clean C54-TiSi<sub>2</sub>(001), C atom (in CH3O; bonded to 3 H and O) of reacted SiMe3(OMe) (split into C3H9Si (on Si and Ti) and CH3O (on Ti)), 0.64 nm⁻² coverage
functional: r²SCAN ΔSCF on r²SCAN+rVV10 geometries
remark: not checked against measurements; the thin slab distorts; the surface is metastable, as it has a lower form; other products may be lower
core-level C 1s binding-energy shift (relative to C bonded to 3 H and O in gaseous SiMe3(OMe), after adding the adsorbate-free surface's work function): -1.78 eV
initial-state part of the C 1s shift (relative to C bonded to 3 H and O in gaseous SiMe3(OMe), after adding the adsorbate-free surface's work function): 0.32 eV
final-state (screening) part of the C 1s shift (relative to C bonded to 3 H and O in gaseous SiMe3(OMe), after adding the adsorbate-free surface's work function): -2.10 eV

bare Ru(0001), C atom (bonded to H, O and 2 C; one of 4 alike) of intact adsorbed Ti(OiPr)4, coverage 0.63 per nm²
functional: PBEsol ΔSCF on r²SCAN+rVV10 geometries
remark: not checked against measurements
core-level C 1s binding-energy shift (relative to C bonded to H, O and 2 C in gaseous Ti(OiPr)4, after adding the adsorbate-free surface's work function): -0.50 eV

SiO2 on the polar faces of 4H-SiC (model 2), C atom (bonded to 1 H at 1.09 Å, 1 C at 1.68 Å and 2 Si at 1.86 Å; 0.5 Å from the defect's centre; 0.1 Å into the amorphous SiO2 from the interface at the Si face (0001) of 4H-SiC) at a C dangling bond (backed by three Si, a C adatom over a second-layer C) with added H (charge +2; 0.5 Å into the amorphous SiO2 from the interface at the Si face (0001) of 4H-SiC) in a stack
functional: HSE06 ΔSCF
remark: atoms' shifts narrowly missed their lab check; one small model of the interface; the defect has rebonded away from its first site; includes this model's interface dipole
core-level C 1s binding-energy shift (relative to the mean line inside the 4H-SiC without the defect): 2.80 eV

hydroxylated bixbyite In2O3(111), with 3.4 bridging OH per nm², C atom (in C9H17N2Zr; bonded to 3 H and N; 1.8 Å above the adsorbate-free surface's top heavy atom; one of 3 alike) of the adsorbed product of the step O-H* + ZrCp(NMe2)3 → O-Zr(C5H5)(NMe2)2* + HNMe2, coverage 0.56 per nm²
functional: PBEsol ΔSCF on r²SCAN+rVV10 geometries
remark: not checked against measurements; the product may have lower forms
core-level C 1s binding-energy shift (relative to C bonded to 3 H and N in gaseous ZrCp(NMe2)3): -0.98 eV